Simulation summary

Compound & Space group & Method & Result \\
\hline
Sr$_2$PI & R$\bar{3}$m, no. 166 & r2SCAN+rVV10 shifted to the HSE06 gap & long-wavelength limit of the optical refractive index n$_∞$ 2.29; ε$_∞$ 5.27; n(589 nm) 2.53; static electronic birefringence 0.003; optical birefringence at 589 nm 0.044; direct absorption edge (α = 1 μm⁻¹) 2.39 eV \\
alpha-silver metavanadate & C2/c, no. 15 & r2SCAN shifted to the HSE06 gap & long-wavelength limit of the optical refractive index n$_∞$ 2.21; ε$_∞$ 4.90; n(589 nm) 2.34; static electronic birefringence 0.285; optical birefringence at 589 nm 0.365; ν$_d$ 12 \\